DFT results

- Ti3V2Si3 in P63/mcm: DFT (r2SCAN) average volume per atom 14 Å³/atom
- tetragonal BiSn2Te in I41/amd: r2SCAN+rVV10 average volume per atom 31 Å³/atom
- monoclinic Hg2MnS6Ti2 in C2/m: r2SCAN+rVV10 average volume per atom 23 Å³/atom
- monoclinic Au3IrZn6 in P21/m: DFT (r2SCAN) average volume per atom 15 Å³/atom
- monoclinic Ca2O6RhY in P21/c: DFT (r2SCAN) average volume per atom 13 Å³/atom
- hexagonal Mg2Ni3Sn in P63/mmc: DFT (r2SCAN) average volume per atom 15 Å³/atom
- rhombohedral BrClN2Sr4 in R-3m: DFT (r2SCAN) average volume per atom 24 Å³/atom
- monoclinic CoF5Pu in C2/c: r2SCAN+U average volume per atom 16 Å³/atom
- orthorhombic Al2Pd2Sr3 in Pbcm: DFT (r2SCAN) average volume per atom 27 Å³/atom
- CuCdCl4 in C2/c: r2SCAN+U+rVV10 average volume per atom 23 Å³/atom
- BaAuZn2 in Cmcm: DFT (r2SCAN) average volume per atom 25 Å³/atom
- K2NaGaSb2 in Ibam: r2SCAN+rVV10 average volume per atom 32 Å³/atom
- monoclinic In3LaTe6Y2 in C2/m: r2SCAN+rVV10 average volume per atom 34 Å³/atom
- rhombohedral Al3GaZr2 in R-3m: DFT (r2SCAN) average volume per atom 17 Å³/atom
- monoclinic CoNb2P in P21/m: DFT (r2SCAN) average volume per atom 14 Å³/atom
- monoclinic Pt2SbSr2 in C2/c: r2SCAN+rVV10 average volume per atom 24 Å³/atom
- PbLuCuSe3 in Cmcm: DFT (r2SCAN) average volume per atom 24 Å³/atom
- trigonal CsH6IrPb in P3m1: DFT (r2SCAN) average volume per atom 16 Å³/atom
- cubic F12Li3Mg4Na in Im-3: DFT (r2SCAN) average volume per atom 10 Å³/atom
- monoclinic La2Rh6Sb in C2/m: DFT (r2SCAN) average volume per atom 19 Å³/atom
- NaPtUSe3 in Cmcm: DFT (r2SCAN) average volume per atom 24 Å³/atom
- rhombohedral Al4Co2Ni in R-3m: DFT (r2SCAN) average volume per atom 13 Å³/atom
- Ti6IrPd in Pm-3: DFT (r2SCAN) average volume per atom 16 Å³/atom
- Rb3Na2IrO6 in C2/m: DFT (r2SCAN) average volume per atom 16 Å³/atom
- Sn4Bi2Sb in R-3m: r2SCAN+rVV10 average volume per atom 30 Å³/atom
- tetragonal FeNi14V in P4/mmm: DFT (r2SCAN) average volume per atom 11 Å³/atom
- cubic OY4 in Pm-3m: DFT (r2SCAN) average volume per atom 25 Å³/atom
- Ru2Rh5Pt5 in C2/m: DFT (r2SCAN) average volume per atom 14 Å³/atom
- Na2UO3(IO3)4 in C2: DFT (r2SCAN) average volume per atom 16 Å³/atom
- monoclinic BBa2Ir2Sn2 in C2/m: DFT (r2SCAN) average volume per atom 26 Å³/atom
- trigonal Hf2Rh3Zn in P-3m1: DFT (r2SCAN) average volume per atom 16 Å³/atom
- LaY3Al4 in P4/mmm: DFT (r2SCAN) average volume per atom 24 Å³/atom